Calculated properties

Within r²SCAN+rVV10, Si on Ge's site in Ge4SeS3 [P-1] (an ordered alloy, on the 2i site with 3 S neighbours at a mean 2.44 Å) is found to have a nearest-neighbour Si–S distance, charge state +2 of 2.04 Å and an off-center displacement of Si (charge state +2) of 1.08 Å.

Within r²SCAN, a Si-on-S substitution in Zn4SeS3 [P-43m, #215] (alloy with ordered site occupancies) is found to have a nearest-neighbour Si–S distance, charge state +4 of 2.29 Å, an off-center displacement of Si (charge state +4) of 1.98 Å, a nearest-neighbour Si–S distance, charge state +2 of 2.26 Å and an off-center displacement of Si (charge state +2) of 1.30 Å.